First-principles data

## dehydrated amorphous SiO2 with strained, exposed Si sites and 1.4 free OH/nm², surface O atom (bonded to Si, and to Si of the adsorbate; level with the adsorbate-free surface's top heavy atom) beside reacted SiHCl3 (split into Cl3Si (on O) and H (on Si)), adsorbed at a surface density of 0.69 × 10¹⁴ per cm²
r2SCAN+rVV10 results
remark: one small patch, and a learned potential made the glass; the surface is metastable, as it has a lower form; other products may be lower
bond length O-Si: 1.63 Å
bond length O-Si (to the adsorbate): 1.60 Å

## O-doped wurtzite AlN with O on 6.25% of anion sites and charge-compensating vacancies on 2.08% of cation sites, film orientation: (0001), biaxial strain: -1%, cell: Al47N45O3
LDA results
remark: not checked against measurements
lattice constant a: 3.058 Å
lattice constant c: 4.963 Å

## sinoite (Si2N2O), F incorporated on the O sublattice (F_O), charge -1, atom: F with 1 Si at 1.77 Å, part of the defect
r2SCAN ΔSCF results
remark: such values missed their lab check, which had only other elements
core-level F 1s binding-energy shift (relative to F on O's site at charge +1): -5.83 eV
initial-state part of the F 1s shift (relative to F on O's site at charge +1): -5.42 eV
final-state (screening) part of the F 1s shift (relative to F on O's site at charge +1): -0.41 eV

## InGaZnO4 (space group P2/m), Li on Zn's site next to Si on Ga's site, Ga and Zn ordered in rows, charge 0, atom: Si with 4 O at 1.64 to 1.68 Å, part of the defect
r2SCAN ΔSCF results
remark: such values missed their lab check; the frozen core may make Si's shifts 10 to 20% too large
core-level Si 2p binding-energy shift (relative to Si on Ga's site at charge +1): -0.41 eV
initial-state part of the Si 2p shift (relative to Si on Ga's site at charge +1): -0.43 eV
final-state (screening) part of the Si 2p shift (relative to Si on Ga's site at charge +1): 0.02 eV

## HiPr-amd adsorbed on Al/Ni-terminated NiAl(110), HiPr-amd: N,N'-diisopropylacetamidine
rev-vdW-DF2 results
shortest bond from adsorbate N to surface Al: 2.03 Å
longest C-C bond length within the adsorbate: 1.53 Å
longest C-N bond length within the adsorbate: 1.49 Å

## interstitial O in amorphous In-Ga oxide (In:Ga = 1:1), at a site where it rests at charge 0 as a peroxide ion, with O bonded to Ga at 1.92 Å, Ga at 2.08 Å, In at 2.56 Å, and O bonded to Ga at 2.07 Å, In at 2.12 Å, Fermi level at the conduction band minimum, against ½O2
r2SCAN results
remark: a learned potential made the glass; not checked against measurements, and a related check on crystals missed; one site in one model
formation energy (charge 0): 1.02 eV
formation energy (charge -2): -0.14 eV

## β-Si3N4 (space group P63/m), N-on-Si antisite (N_Si), charge 0, C1 symmetry, local vibrational mode: the 2nd highest of 3 found about its light atoms, in a phonon gap
RPBE at r2SCAN's lattice results
remark: its lab check passed, but had no case like this; further local modes may be missing
harmonic wavenumber: 790 cm-1

## amorphous HfO2 with 6.7×10¹⁴ OH/cm², reaction butanal → butanal* (bound by its C and its O), 1.19 nm² periodic slab, gas held at 10 Pa
transition-state theory on r2SCAN+rVV10 results
remark: this method missed its lab check on sticking probabilities; one patch of a glass that a learned potential made; with estimated vibrations
log10 of the prefactor of the reaction from the adsorbed state in s⁻¹ (250 °C): 12.2
log10 of the rate constant of the reaction from the adsorbed state in s⁻¹ (250 °C): 8.6

## α-Al2O3, Cu incorporated on the Al sublattice (Cu_Al), charge -2, atom: Al with 6 O at 1.86 to 1.96 Å, 3.0 Å from the defect
r2SCAN results
Bader charge of Al (ground state): 2.53 e
change in the Bader charge of Al (from the perfect crystal): 0.01 e

## gaseous Bi(OH)3⁺, doublet, cation of: trihydroxobismuth
ωB97X-D3(BJ) results
shortest Bi-O distance (center to ligand): 1.977 Å
longest Bi-O distance (center to ligand): 2.149 Å
smallest O-Bi-O angle: 61 degrees
largest O-Bi-O angle: 100 degrees

## Cl-substituted SnO2 (P42/mnm, 1.04% of the O sublattice, dopant concentration 5.7×10²⁰ cm⁻³), non-SOC calculation, ordered array of charge-neutral dopants, local symmetry C2v, undoped lattice constants from r2SCAN
TASK on r2SCAN geometries results
remark: the same calculation in HSE06 missed its lab check; another form is close in energy, and other methods may prefer it
Fermi level above the valence band edge: 3.455 eV
rise of the absorption edge: 0.931 eV
optical effective mass of the electrons: 0.361 m_e
unscreened plasma energy: 1.48 eV

## Si2H6(ads) → SiH3SiH2(ads) + H(ads) on Mo(110) at a F precoverage of 10.7 nm⁻², supercell area of 1.12 nm²
harmonic transition-state theory on rev-vdW-DF2 results
remark: this method missed its lab check on clean surfaces' barriers; the layer rearranges into a higher form than its reference, and a lower one may exist; the layer has a lower arrangement that the search missed
log10 of the backward rate constant in s⁻¹ (300 °C, per site at unit coverages): -6.2